Calculated properties

Zr3Ru2OsB3 (space group P2/m) was studied in DFT-r2SCAN, where its B0 equals 240 GPa.
Within r2SCAN+rVV10, a (01-12)-oriented surface of trigonal Mg3Sb2 is found to have a surface energy σ of 0.56 J/m².
Within DFT-r2SCAN, tetragonal AgZnSiO5B (space group I-4) is found to have a theoretical band gap of 2.71 eV.
A (011)-oriented surface of orthorhombic Nb8O (niobium oxide) (space group Fmmm) was studied in DFT-r2SCAN, where its surface energy σ equals 2.39 J/m².
tetragonal Ta-Nb-Pd compound Ta10NbPd (space group P4/mmm) was studied in DFT-r2SCAN, where its r2SCAN square-wire resistivity ρ (w = 8 nm, T = 300 K) equals 27.6 μΩ-cm.
Within DFT-r2SCAN, monoclinic Sc6V24C25 (scandium vanadium carbide) (space group Cm) is found to have an average volume per atom of 10.3 Å3/atom.
Ag (space group Amm2) (no spin) was studied in r2SCAN+rVV10, where its D_calc equals 10.41 g/cm3, its crystal binding energy relative to isolated atoms equals 3.13 eV atom⁻¹ and its DOS(EF) equals 0.253 per eV per atom. In the lab, Ag (Fm-3m) shows a density of 10490 kg/m³ (>99% pure) and a cohesive energy of 284 kJ/mol (0 K).
orthorhombic MgCuLiSiO4 (space group C222_1) was studied in DFT-HSE06, where its average volume per atom equals 11.1 Å3/atom.
trigonal Ga2SiS2 (space group P-3m1) was studied in r2SCAN+D4, where its modulus of rigidity equals 25 GPa and its Young's modulus (Y) equals 61 GPa.
A (100)-oriented surface of monoclinic Rh2RuS4 (rhodium ruthenium sulfide) (space group C2/m) was studied in r2SCAN+rVV10, where its surface energy σ equals 0.89 J/m².
tetragonal V-Mn-Co compound V2Mn3Co (space group P4/mmm) was studied in DFT-r2SCAN, where its formation energy per atom equals -0.19 eV atom⁻¹.
monoclinic Al5Be2Si2As9 (space group C2) was studied in DFT-r2SCAN, where its modulus of rigidity equals 51 GPa and its Young's modulus (Y) equals 125 GPa.
Within DFT-r2SCAN, orthorhombic Co2AlB2 (cobalt aluminum boride) (space group Pmmm) (remark: the magnetic order is undecided) is found to have a maximum local magnetic moment of 0.86 μ_B, a spontaneous magnetization of 0.26 T, a Fermi-level spin polarization magnitude of 14 % and a min(E_non-FM) − EFM of 3 meV per magnetic atom.
Within PBEsol, harmonic, La2C3 (space group I-43d) is found to have a softest optical mode frequency at q = 0 in GGA-PBEsol (negative if unstable) of -78 1/cm, a PBEsol wavenumber of the highest mode at q = 0 with no LO-TO correction of 1445 1/cm, a lowest phonon frequency at cell-doubling q-points (PBEsol, negative if imaginary) of -117 1/cm, a PBEsol frequency of the most unstable phonon mode (negative, or 0 if no mode is unstable) of -117 1/cm and an upper edge of the PBEsol phonon spectrum of 1445 1/cm.
monoclinic BaPt3P2 (barium platinum phosphide) (space group C2/m) was studied in DFT-HSE06, where its theoretical band gap equals 0.24 eV.
Within DFT-r2SCAN, the (10-13) surface of MnIrGa (space group P63/mmc) is found to have a surface energy σ of 1.43 J/m².
Within DFT-r2SCAN, orthorhombic Ca2BN2H (space group Pnma) is found to have an energy relative to competing phases of 23 meV/atom.
Within r2SCAN+rVV10, against HSE06's band edges, H_{i} in monoclinic K3BiO (potassium bismuth oxide) (space group Cm) is found to have a donor level below the CBM of 0.81 eV, a defect acceptor level above the valence band edge of 0.43 eV, a trap depth of the deepest defect level, relative to the nearest band edge of 0.43 eV and a H⁺ interstitial formation energy at the valence band edge of 0.58 eV.
cubic Mo3Ni20B6 (molybdenum nickel boride) (space group Fm-3m) was studied in DFT-r2SCAN, where its D_calc equals 8.90 g/cm3, its energy relative to competing phases equals 1 meV/atom, its crystal binding energy relative to isolated atoms equals 5.30 eV atom⁻¹ and its DOS(EF) equals 0.62 per eV per atom.
K2Ru3CuP4 (space group P-4m2) was studied in DFT-r2SCAN, where its modulus of rigidity equals 29 GPa and its Young's modulus (Y) equals 73 GPa.
Within r2SCAN+rVV10, spinel CdY2Se4 is found to have a D_calc of 5.05 g/cm3, an energy relative to competing phases of 3 meV/atom and a crystal binding energy relative to isolated atoms of 4.74 eV atom⁻¹.
Sr2ZnGaAsO3 (space group P4/nmm) was studied in DFT-r2SCAN, where its D_calc equals 5.73 g/cm3, its energy relative to competing phases equals -10 meV/atom and its crystal binding energy relative to isolated atoms equals 4.49 eV atom⁻¹.
trigonal Ga6AuAg2Li3O12 (space group P-31m) was studied in DFT-r2SCAN, where its D_calc equals 6.97 g/cm3, its energy relative to competing phases equals 20 meV/atom and its crystal binding energy relative to isolated atoms equals 4.50 eV atom⁻¹.
clathrate-I Au3Ba4Ge20 was studied in r2SCAN+rVV10, where its B0 equals 69 GPa.
trigonal AlZnIO6 (space group P-31c) was studied in DFT-r2SCAN, where its average volume per atom equals 10.5 Å3/atom.
orthorhombic Sn2Nb2O7 (tin niobium oxide) (space group Iba2) was studied in DFT-r2SCAN, where its magnetization M equals 0.00 μB per atom.
Within DFT-r2SCAN, tetragonal Ta-Co-Au compound Ta4Co3Au2 (space group I4/mmm) is found to have a B0 of 201 GPa.
orthorhombic Sn2InCuPt2Ti3 (space group Imm2) was studied in DFT-r2SCAN, where its average volume per atom equals 19.3 Å3/atom.
Within an optimally tuned hybrid (PBE-based), monoclinic Mg2As2O7 (space group P2_1/c) is found to have a tuned fraction of short-range exact exchange of 31.9 % and a Wannier spread Ω of the orbital used for tuning of 0.85 Å².
Within r2SCAN+rVV10, monoclinic Rh-Bi compound RhBi2 (space group P2_1/c) is found to have a B0 of 98 GPa.
triclinic Ca11Tl2Ge17O48 (space group P1) was studied in DFT-HSE06, where its theoretical band gap equals 3.39 eV.
Ba3Hf2O7 (space group I4/mmm) was studied in DFT-r2SCAN, where its ⟨γ⟩_Wulff equals 0.87 J/m², its proportion of the equilibrium particle surface occupied by the dominant facet type equals 47 %, its Wulff shape flatness equals 1.79, its Wulff shape elongation equals 1, its equilibrium crystal shape (ECS) sphericity Ψ equals 0.83 and its nanoparticle formation energy (size 5 nm) equals -3.396 eV atom⁻¹.